{"formula": "monoclinic La6SbTe3S2", "sg": "C2/m", "xc": "BEEF-vdW", "density of states within about 0.4 eV of the Fermi level [states/eV per atom]": 0.671}
{"formula": "tetragonal CoPtNi2Al2", "sg": "P4mm", "case": "Cu-on-Co substitution (Cu_Co), on 1 of 4 sublattice sites", "xc": "r2SCAN+rVV10", "density of states within about 0.4 eV of the Fermi level [states/eV per atom]": 0.614, "spin polarisation near the Fermi level [%]": -22.95, "net spin moment of the cell [μB]": 5.624, "largest spin moment on one atom [μB]": 1.711}